First-principles data

1. GaCdZr4 (space group I422, #97): r²SCAN (remark: without LO-TO splitting) highest zone-center phonon 245 cm⁻¹
2. HfBi2CaO6 (space group R3, #146), -3.6% biaxial strain in the (0001) plane, other dimensions held: HSE lowest optical phonon at the zone centre (negative if imaginary) 76.43 cm⁻¹